Calculations on Mo(OH)Cl$_{4}$* → MoOCl$_{4}$* + H* on Mo(110) with harmonic transition-state theory on optB88-vdW//rev-vdW-DF2 (remark: the same calculation in rev-vdW-DF2 missed its lab check on barriers; further bonds break past the saddle) yield a log10 of the forward rate constant in s⁻¹ at 200 °C of 6.0, a log10 of the forward rate constant in s⁻¹ at 300 °C of 7.4, a log10 of the forward rate constant in s⁻¹ at 400 °C of 8.3 and a log10 of the reverse rate constant in s⁻¹ at 300 °C, per site at unit coverages of -2.2.

Calculations on HCN* → CH* + N* on Ru(10-11) with harmonic transition-state theory on r²SCAN+rVV10//rev-vdW-DF2 (remark: the same calculation in rev-vdW-DF2 missed its lab check on barriers) yield a log10 of the forward rate constant in s⁻¹ at 200 °C of 4.9, a log10 of the forward rate constant in s⁻¹ at 300 °C of 6.4, a log10 of the forward rate constant in s⁻¹ at 400 °C of 7.4, a log10 of the reverse rate constant in s⁻¹ at 300 °C, per site at unit coverages of -5.6 and a base-10 logarithm of the reactive sticking coefficient at 300 °C of 0.0.